formula  symmetry  theory  remark  result
BaScPd2Ga2  P-3m1  DFT-r2SCAN  -  density of states within about 0.2 eV of the Fermi level 0.708 states/eV per atom; Drude plasma energy (mean over directions) 3.790 eV; Drude plasma energy (in the basal plane) 4.357 eV; resistivity times mean free path, ρλ (mean over directions) 15.76 10⁻¹⁶ Ω m²; resistivity times mean free path, ρλ (in the basal plane) 12.70 10⁻¹⁶ Ω m²; resistivity times mean free path, ρλ (along c) 30.43 10⁻¹⁶ Ω m²
SnGe8Si3  P3m1, trigonal  DFT-PBEsol  -  shear modulus (Hill average) 44.46 GPa; Young's modulus (Hill average) 109.9 GPa; elastic constant C11 131.6 GPa; elastic constant C12 42.85 GPa; elastic constant C13 28.87 GPa; elastic constant C33 158.9 GPa
MgTiIrZn  F-43m, cubic  MS2  -  energy of formation -0.41 eV per atom
MgHg3S4  P3m1  DFT-HSE06  without LO-TO splitting  top optical phonon 350 cm⁻¹
Mo2RhIr  Pmmm, orthorhombic  DFT (LDA)  -  volume 14.2 Å³ per atom
YSc2AlInN5  Cm, monoclinic  DFT-PBEsol  -  mean electronic relative permittivity 9.061; long-wavelength refractive index (mean over directions) 3.010
Mg3Mn2HgS6  P3m1, trigonal  DFT-PBEsol  not the ground state  net moment 0.83 μB per atom
Zr4PbGe  Imma, orthorhombic  rSCAN  doubtful: it includes the strain energy of another functional's geometry  energy of formation -0.48 eV per atom
YPdCdGe2  I-4m2  PBEsol+SOC  -  density of states within about 0.2 eV of the Fermi level 0.232 states/eV per atom
Ca2LaNbO6  C2/m, monoclinic  HSE06+BSE  doubtful  binding energy of the lowest direct exciton 0.762 eV; refractive index at 589 nm with excitons 2.201
BeScAlSe4  I-4  DFT-r2SCAN  doubtful  hole mass (harmonic mean over directions) 3.298 m_e
LaNbSe4  P2/c  r2SCAN+D3(BJ)  -  mean electron mass 1.11 electron masses